Simulation summary

Ce2TeI2, two-dimensional structure, bilayer, parallel stacking, I over I by PBE+D3(BJ) -> calculated band-gap energy 0.00 eV
ZrTi2VSi2Ge2 (Pmm2), superlattice, 1/1 stacking by DFT (PBE) -> calculated band-gap energy 0.00 eV
TiSnSe4 (P3m1) by PBE0 (remark: doubtful: the step to a band edge, which was taken from another method's bands, may not hold here) -> calculated band-gap energy 1.20 eV
Cu6PdRhN2 (P4/mmm), 2 + 2 superlattice by BLYP -> calculated band-gap energy 0.00 eV
GaSe (gallium(II) selenide), two-dimensional structure by PBEsol+D3(BJ) -> calculated band-gap energy 1.95 eV
SnBiSbTe4, two-dimensional structure, bilayer, parallel stacking, Te over Sb by HSE06@PBE -> calculated band-gap energy 0.78 eV
ordered In0.5Al0.5N (Pmn21) by GW (G₀W₀@PBE) -> calculated band-gap energy 1.85 eV [experiment: In0.5Al0.5N (alloy, wurtzite, P63mc): optical gap 2.56 eV (film, sputtered on sapphire, degenerate n-type 10^20-10^21 cm-3, Burstein-Moss shifted)]
TlGaSeTe, two-dimensional structure by DFT-LDA -> calculated band-gap energy 0.00 eV
GeSb2Se4, two-dimensional structure, 180°-twisted bilayer with Se directly above non-interfacial Se by DFT-LDA -> calculated band-gap energy 0.00 eV
FeBr2, sheet, two layers, turned 180°, Br over a deeper Br by r2SCAN+rVV10 -> calculated band-gap energy 0.00 eV
WSSe, two-dimensional structure by HSE06 hybrid DFT -> calculated band-gap energy 2.41 eV
InS, sheet, two layers, turned 180°, S over a hollow by DFT-LDA -> calculated band-gap energy 1.15 eV
ordered Al0.5In0.5BSb2 (P-4m2), superlattice, 2/2 stacking by DFT (PBE) -> calculated band-gap energy 0.00 eV
VCr (Pm-3m), superlattice, 1/1 stacking by SCAN -> calculated band-gap energy 0.00 eV
ordered In0.25Al0.75As0.5P0.5 (Amm2), superlattice, 1/1 stacking by WC -> calculated band-gap energy 1.12 eV
ordered Sc0.5Ga0.5N (P4/mmm) by DFT (PBE) -> calculated band-gap energy 0.00 eV